With r2SCAN, we obtain for Al2BPAs2 (P3m1) (at 9 GPa) (remark: without LO-TO splitting) a highest optical phonon frequency at Γ of 694 cm-1.

Calculations on MoWTiSi6 (Fmm2) with PET-MAD-S 1.6 (machine-learned potential) (remark: without LO-TO splitting) yield a highest optical phonon frequency at Γ of 407 cm-1.

Calculations on ZrAl2Ga (P4/mmm) with PBEsol (remark: without LO-TO splitting) yield a highest optical phonon frequency at Γ of 317 cm-1.

Calculations on Kr (P63/mmc) (at 3 GPa) with optB86b-vdW (remark: without LO-TO splitting) yield a highest optical phonon frequency at Γ of 109 cm-1.

With PET-OMat-S (machine-learned potential), we obtain for PbCdP2 (I-42d) (remark: without LO-TO splitting) a highest optical phonon frequency at Γ of 289 cm-1.

Calculations on MnSe2 (P63/mmc) with r²SCAN+rVV10 (remark: not the ground state; without LO-TO splitting) yield a highest optical phonon frequency at Γ of 279 cm-1.

With GFN1-xTB (tight binding), we obtain for V3TaC4 (Pm-3m) (remark: without LO-TO splitting) a highest optical phonon frequency at Γ of 1004 cm-1.

With PBEsol, we obtain for Al2YLa (Amm2) (remark: without LO-TO splitting) a highest optical phonon frequency at Γ of 328 cm-1.